Be3ZnS3Se [P3m1] was studied in SevenNet-0+D3(BJ) (machine-learned potential), where its formation energy equals -0.95 eV per atom. AgP3O6 [P2/m] was studied in SevenNet-l3i5 (machine-learned potential), where its formation energy equals -0.91 eV per atom. Within DFT-PBEsol, NiPd3In4 [Im-3m] is found to have a formation energy of -0.41 eV per atom. Within SOGGA, the tin germanide SnGe3 [R-3m] is found to have a formation energy of 0.04 eV per atom. Within optB88-vdW, the titanium rhodium arsenide TiRhAs [F-43m] is found to have a formation energy of -0.85 eV per atom. GaB4N3P2 [Cm] was studied in DFT-PBEsol, where its formation energy equals -0.47 eV per atom. Within SOGGA, GeSn2Si [Cm] is found to have a formation energy of 0.18 eV per atom. Within HSE06+D3(BJ), NbPtS2Se2 [P-3m1] is found to have a formation energy of -0.77 eV per atom. Within DFT-HSE06, the strontium zinc oxide Sr2ZnO3 [Imm2] is found to have a formation energy of -2.29 eV per atom. Mo2GeSi3 [C2] was studied in DFT-HSE06 (remark: doubtful: it includes the strain energy of another functional's geometry), where its formation energy equals -0.33 eV per atom. ZrTiS4Br4 [C2] was studied in rVV10, where its formation energy equals -1.30 eV per atom. BeZnGe2As4 [I-4] was studied in DFT-r2SCAN, where its formation energy equals -0.23 eV per atom. Within DFT-r2SCAN, InGa3Al2P4As2 [Cm] is found to have a formation energy of -0.53 eV per atom. Within DFT (LDA), Mg4STe3 [Pmn21] is found to have a formation energy of -1.00 eV per atom. Within DFT-HSE06, the Ca-La compound Ca3La2 [R-3m] is found to have a formation energy of 0.01 eV per atom. Al6AsN5 [P31m] was studied in LAK (remark: doubtful: it includes the strain energy of another functional's geometry), where its formation energy equals -1.24 eV per atom.